At the DFT (r2SCAN) level, a (21-30) slab of Cu1 Hf1 Ti1 [P6_3/mmc, hexagonal] shows an electron work function of 3.85 eV. According to DFT (r2SCAN), a (015) slab of B4 Nb3 [Immm, orthorhombic] has an electron work function of 4.49 eV. Experiment gives B4 Nb3 (Immm) a work function of 3.89 eV (298 K).